{"compound": "monoclinic VTiSr2O6", "space_group": "No. 12", "method": "r2SCAN+U", "largest spin moment within a sphere [μB]": 0.77}
{"compound": "orthorhombic C7H8Br2Pd", "space_group": "No. 62", "method": "r2SCAN+rVV10", "electrons per atom (filled shells, Pd 4d)": 8.6, "band centre from the valence band top (filled shells, Pd 4d) [eV]": -2.32, "electrons per atom (filled shells, C 2p)": 3.0, "electrons per atom (filled shells, H 1s)": 0.7, "band centre from the valence band top (filled shells, H 1s) [eV]": -5.97, "electrons per atom (filled shells, Br 4p)": 5.5}
{"compound": "triclinic V3CoO8", "space_group": "No. 1", "method": "r2SCAN+U", "electron mass (at 12° from [110]) [m_e]": 7.7, "electron mass (at 10° from [1−11]) [m_e]": 15, "electron mass (at 14° from [1−1−1]) [m_e]": 32}
{"compound": "orthorhombic Ir6NiW5", "space_group": "No. 71", "method": "r2SCAN", "electrons per atom (filled shells, W 5d)": 4.9, "band centre from the Fermi level (filled shells, W 5d) [eV]": -3.46, "electrons per atom (filled shells, Ni 3d)": 8.8, "band centre from the Fermi level (filled shells, Ni 3d) [eV]": -2.05, "electrons per atom (filled shells, Ir 5d)": 7.9, "band centre from the Fermi level (filled shells, Ir 5d) [eV]": -3.79}
{"compound": "monoclinic PaIn2RbBr8", "space_group": "No. 10", "method": "r2SCAN+rVV10", "electron density of states mass [m_e]": 23, "effective density of conduction states at 300 K [per cm³]": 2.8e+21, "distance to the next conduction band [eV]": 0.14, "hole mass [m_e]": 3.4, "hole density of states mass [m_e]": 5.9, "effective density of valence states at 300 K [per cm³]": 3.6e+20}
{"compound": "monoclinic BiPtY4", "space_group": "No. 11", "method": "r2SCAN", "bulk over shear modulus": 2.24, "longitudinal sound speed [km/s]": 3.52, "transverse sound speed [km/s]": 1.86, "mean sound speed [km/s]": 2.08, "Debye temperature [K]": 203, "minimum lattice thermal conductivity [W/(m K)]": 0.43}
{"compound": "tetragonal CuTiP2", "space_group": "No. 129", "method": "r2SCAN", "permittivity at 633 nm (ε1)": 7.1, "permittivity at 633 nm (ε2)": 27}
{"compound": "tetragonal K2RbTeF", "space_group": "No. 123", "method": "r2SCAN+rVV10", "electrons per atom (filled shells, Rb 4p)": 6.0, "band centre from the valence band top (filled shells, Rb 4p) [eV]": -10.79, "electrons per atom (filled shells, K 3p)": 6.0, "band centre from the valence band top (filled shells, K 3p) [eV]": -13.85, "electrons per atom (filled shells, Te 5s)": 1.8, "band centre from the valence band top (filled shells, Te 5s) [eV]": -8.93}